Simulation summary

Q: What does PW91 give for the (110) facet of ordered TiGa<sub>0.5</sub>Al<sub>0.5</sub> (space group Pmmm, no. 47) (11.6 Å thick)?
A: The density of states within about 0.2 eV of the Fermi energy is 1.104 states/eV per atom.

Q: What does SevenNet-0 (machine-learned potential) give for Ni<sub>12</sub>AlGeSi<sub>2</sub> (space group I4/mmm, no. 139)?
A: The bulk modulus K is 181 GPa.

Q: What does MEAM (force field) give for the (111) facet of fcc Ag (21.5 Å thick)?
A: The specific surface energy is 0.83 J/m^2.
In the lab, Ag (Fm-3m) shows a mean surface energy of 1.12 J/m² (solid at melting point).

Q: What does PBEsol give for Ti<sub>In</sub> (next to 4 As) in In<sub>2</sub>GaPAs<sub>2</sub> (space group Imm2, no. 44) (substitution level 1/10) (remark: doubtful: it includes the strain energy of another functional's geometry)?
A: The substitution energy is 0.21 eV.

Task: estimate the PET-OMat-S (machine-learned potential) result for ordered AlAs<sub>0.2</sub>Sb<sub>0.8</sub> (space group R3m, no. 160) (remark: without LO-TO splitting).
Answer: ω<sub>max</sub>(Γ) 347 cm-1

Task: estimate the PBEsol result for the (11-20) facet of ordered AlP<sub>0.6</sub>As<sub>0.4</sub> (space group R3m, no. 160) (5.9 Å thick).
Answer: valence band maximum below the vacuum level 5.47 eV

Task: estimate the PBEsol result for the (11-20) facet of Pt<sub>3</sub>NiAl<sub>6</sub> (space group P3m1, no. 156) (4.2 Å thick).
Answer: specific surface energy 1.67 J/m^2

Q: What does r²SCAN give for Ga<sub>Ge</sub> in ordered TiTaSi<sub>1.5</sub>Ge<sub>0.5</sub> (space group Pm, no. 6) (substitution level 1/4)?
A: The substitution energy is -0.09 eV.